Computed values

PBEsol on HSE06 geometries predicts that a Nb substitutional on Ga (Nb_{Ga}) in wurtzite GaN (P6_3mc) (charge 0, spin 1, about C3v symmetry, nucleus: Ga with 4 N at 1.94 to 1.97 Å, 3.09 Å from the atom with the most spin, mean of 3 alike) has a C_Q(⁶⁹Ga) of -6.52 MHz and an atomic spin population (Voronoi partitioning) of 0.018 electrons.